DFT results

Calculations on an ultrathin sheet of beta-zirconium chloronitride (2 layers) with HSEsol yield a conduction band minimum below the vacuum level of 4.5 eV.
Calculations on a neutral nitrogen-site vacancy (next to 4 In) in In3GaN3As [P3m1] (32-atom cell) with DFT-PBEsol (remark: doubtful: the moment doesn't fit the electron count, so bands are partly filled on this k-mesh) yield a cell spin magnetic moment of 0.543 μ_B and a maximum site-projected spin moment of 0.056 μ_B.
With DFT-r2SCAN, we obtain for neutral silicon on the germanium site in GeSiN2O [P1] (30-atom cell, from the pure elements) a formation energy of -2.9 eV.
With DFT-PBEsol, we obtain for a thin (100)-oriented layer of BaZn2Sn2 (about 7 Å thick, with Rb for the outermost Ba) a mean nearest-neighbour (NN) spacing of 2.877 angstrom, a vertical height h between the lowest and highest atoms of 5.490 angstrom and a nearest-neighbor distance between a substituted site and the rest of the film of 3.753 angstrom.
Calculations on the (10-10) surface of wurtzite InN [P63mc] (12.2 Å film) with DFT-r2SCAN yield an ionization potential (IP) of 5.2 eV.
Calculations on a (11-20)-oriented PbGe3 surface [P3m1] (4.2 Å film) with DFT-PBE yield an ionization potential (IP) of 4.6 eV.
Calculations on a (11-20)-oriented LiGaAsI surface [R3m] (10.4 Å film) with DFT-r2SCAN (remark: doubtful: it includes the strain energy of another functional's geometry) yield a specific surface energy of 0.4 J/m^2.
Calculations on a (010)-oriented SnSiO4 surface [Cmmm] (9.7 Å film) with rev-vdW-DF2 yield a calculated lowest direct bandgap of 1.437 eV.
Calculations on germanium-site bismuth (site 1 of 2) in Ge3SiO8 [C2/m] (1 in 9) with rev-vdW-DF2 yield a maximum site-projected spin moment of 0.196 μ_B.
With SevenNet-0 (machine-learned potential), we obtain for the (100) surface of TiSiO4 [Pmn21] (8.5 Å film) a specific surface energy of 1.2 J/m^2.
With DFT (LDA), we obtain for HfNbC2 [P-6m2] (remark: doubtful: it includes the strain energy of another functional's geometry) a formation enthalpy of -0.7 eV atom⁻¹.
With revTPSS, we obtain for a (11-20)-oriented ZrBeSi surface [P63/mmc] (9.3 Å film) (remark: doubtful: it includes the strain energy of another functional's geometry) a specific surface energy of 2.6 J/m^2.